DFT results

Formula & Case & Theory & Remark & Shortest Zr-O distance [Å] & Zr-N distance [Å] \\
\hline
gaseous Zr(OMe)4(NHMe2)⁺ & doublet, in loosely held pieces, cation of: (dimethylamine)tetramethoxozirconium & ωB97X-D3(BJ) & DFT may falsely share the charge between the ion's pieces & 1.904 & 3.654 \\